At the r²SCAN+rVV10 level, AsH3 over fluorinated c-In2O3(111) (bixbyite, 3.4 F_br per nm²) (molecular adsorption, coverage 0.56 nm⁻²) shows a deformation energy of the substrate of 0.09 eV, a distortion energy of the adsorbate, E_dist,ads of 0.07 eV, an interaction term of the adsorption energy, with adsorbate and surface in their deformed geometries of -0.89 eV, a nonlocal correlation contribution to the adsorption energy (dispersion) of -0.20 eV, a ΔZPVE upon adsorption of 0.07 eV and a highest harmonic wavenumber of the adsorbate of 2289 cm⁻¹.

At the r²SCAN+rVV10 level, O2 adsorbed on fluorinated α-Al2O3(1-102), with 8.2 terminal F and 8.2 bridging F per nm² (coverage 0.82 per nm², intact) (remark: the surface is metastable, as it has a lower form) shows a deformation energy of the substrate of 0.00 eV, a distortion energy of the adsorbate, E_dist,ads of 0.00 eV, an interaction term of the adsorption energy, with adsorbate and surface in their deformed geometries of -0.14 eV, a nonlocal correlation contribution to the adsorption energy (dispersion) of -0.09 eV, a ΔZPVE upon adsorption of 0.02 eV and a highest harmonic wavenumber of the adsorbate of 1630 cm⁻¹.

According to r²SCAN+rVV10, O2 adsorbed on bare tetragonal W2N(001), of the β-Mo2N type (coverage 0.68 per nm², intact) (remark: the program warned about an electronic state; the surface is metastable, as it has a lower form; at best metastable, as a reacted form is lower in r2SCAN+rVV10) has a deformation energy of the substrate of 0.33 eV, a distortion energy of the adsorbate, E_dist,ads of 1.57 eV, an interaction term of the adsorption energy, with adsorbate and surface in their deformed geometries of -5.72 eV, a nonlocal correlation contribution to the adsorption energy (dispersion) of -0.17 eV, a ΔZPVE upon adsorption of 0.04 eV and a highest harmonic wavenumber of the adsorbate of 585 cm⁻¹.

At the r²SCAN+rVV10 level, SiH2Cl2 on hydroxylated m-ZrO2 (-111) with 2.3 on-top OH, 2.3 bridging OH and 2.3 co-adsorbed H2O molecules per nm² (molecular adsorption, coverage 0.75 nm⁻²) (remark: partly dissociated, with a bond stretched by over 18%; at best metastable, as a reacted form is lower in r2SCAN+rVV10; a bond of the surface opens) shows a deformation energy of the substrate of 1.58 eV, a distortion energy of the adsorbate, E_dist,ads of 2.83 eV, an interaction term of the adsorption energy, with adsorbate and surface in their deformed geometries of -5.81 eV, a nonlocal correlation contribution to the adsorption energy (dispersion) of -0.39 eV, a ΔZPVE upon adsorption of 0.05 eV and a highest harmonic wavenumber of the adsorbate of 2295 cm⁻¹.

According to r²SCAN+rVV10, CO2 adsorbed on a free monolayer of WS2 (coverage 0.72 per nm², intact) has a deformation energy of the substrate of 0.00 eV, a distortion energy of the adsorbate, E_dist,ads of 0.00 eV, an interaction term of the adsorption energy, with adsorbate and surface in their deformed geometries of -0.18 eV, a nonlocal correlation contribution to the adsorption energy (dispersion) of -0.12 eV, a ΔZPVE upon adsorption of 0.01 eV and a highest harmonic wavenumber of the adsorbate of 2403 cm⁻¹.

At the r²SCAN+rVV10 level, SiMe3(NHSiMe3) adsorbed on a free monolayer of WSe2 (molecular adsorption, coverage 0.66 nm⁻²) shows a deformation energy of the substrate of 0.00 eV, a distortion energy of the adsorbate, E_dist,ads of 0.04 eV, an interaction term of the adsorption energy, with adsorbate and surface in their deformed geometries of -0.57 eV and a nonlocal correlation contribution to the adsorption energy (dispersion) of -0.46 eV.

At the r²SCAN+rVV10 level, GeH4 over fluorinated c-Y2O3(111) (bixbyite, 3.1 F_br per nm²) (molecular adsorption, coverage 0.52 nm⁻²) shows a deformation energy of the substrate of 0.01 eV, a distortion energy of the adsorbate, E_dist,ads of 0.00 eV, an interaction term of the adsorption energy, with adsorbate and surface in their deformed geometries of -0.47 eV, a nonlocal correlation contribution to the adsorption energy (dispersion) of -0.19 eV, a ΔZPVE upon adsorption of 0.04 eV and a highest harmonic wavenumber of the adsorbate of 2197 cm⁻¹.

According to r²SCAN+rVV10, ZnEt2 adsorbed on AlN(0001), with OH on three in four of the top Al atoms and H2O on the rest (molecular adsorption, coverage 1.00 nm⁻²) (remark: the slab has an unscreened polarization field; the surface is metastable, as it has a lower form) has a deformation energy of the substrate of 0.66 eV, a distortion energy of the adsorbate, E_dist,ads of 0.88 eV, an interaction term of the adsorption energy, with adsorbate and surface in their deformed geometries of -2.35 eV and a nonlocal correlation contribution to the adsorption energy (dispersion) of -0.41 eV.

At the r²SCAN+rVV10 level, tetrakis(dimethylamido)zirconium on clean Pd(111) (molecular adsorption, coverage 0.95 nm⁻²) shows a deformation energy of the substrate of 0.11 eV, a distortion energy of the adsorbate, E_dist,ads of 2.66 eV, an interaction term of the adsorption energy, with adsorbate and surface in their deformed geometries of -6.51 eV and a nonlocal correlation contribution to the adsorption energy (dispersion) of -1.40 eV.

At the r²SCAN+rVV10 level, InMe3 adsorbed on Ge(111), with one Cl on each top Ge atom (molecular adsorption, coverage 0.80 nm⁻²) shows a deformation energy of the substrate of 0.00 eV, a distortion energy of the adsorbate, E_dist,ads of 0.01 eV, an interaction term of the adsorption energy, with adsorbate and surface in their deformed geometries of -0.46 eV and a nonlocal correlation contribution to the adsorption energy (dispersion) of -0.27 eV.

At the r²SCAN+rVV10 level, NF3 adsorbed on bare InP(110) (coverage 0.68 per nm², intact) (remark: at best metastable, as a reacted form is lower in r2SCAN+rVV10) shows a deformation energy of the substrate of 0.00 eV, a distortion energy of the adsorbate, E_dist,ads of 0.01 eV, an interaction term of the adsorption energy, with adsorbate and surface in their deformed geometries of -0.28 eV, a nonlocal correlation contribution to the adsorption energy (dispersion) of -0.15 eV, a ΔZPVE upon adsorption of 0.02 eV and a highest harmonic wavenumber of the adsorbate of 1054 cm⁻¹.

At the r²SCAN+rVV10 level, O2 adsorbed on hydroxylated tetragonal SrTiO3(001), SrO-ended, with 3.3 OH that bridge two Sr and 3.3 lattice OH per nm² (coverage 0.83 per nm², intact) (remark: the real surface's reconstruction is left out; the surface is metastable, as it has a lower form) shows a deformation energy of the substrate of 0.00 eV, a distortion energy of the adsorbate, E_dist,ads of 0.00 eV, an interaction term of the adsorption energy, with adsorbate and surface in their deformed geometries of -0.21 eV, a nonlocal correlation contribution to the adsorption energy (dispersion) of -0.11 eV, a ΔZPVE upon adsorption of 0.01 eV and a highest harmonic wavenumber of the adsorbate of 1609 cm⁻¹.